Simulation summary

Task: estimate the RPBE//rev-vdW-DF2 result for CH3CH2I* dissociation to CH3CHI* + H* on CH3/Ru(0001) with 5.9 CH3 species/nm² (1.02 nm² surface supercell) (remark: the barrier may be too high, as the path starts above the reactants' lowest state; the clean surface's value is doubtful).
Answer: transition-state energy relative to that on the clean surface, both referenced to the gas phase 1.53 eV

Q: What does rev-vdW-DF2 give for the reaction H2O* + Cl* → HCl* + OH* on Mo(110) precovered with 8.9 Cl per nm² (1.12 nm² cell) (remark: this method missed its lab check on clean surfaces' barriers; the layer rearranges into a higher form than its reference, and a lower one may exist; it binds differently on the clean surface; the clean surface's value is doubtful)?
A: The transition-state energy relative to that on the clean surface, both referenced to the gas phase is 1.29 eV.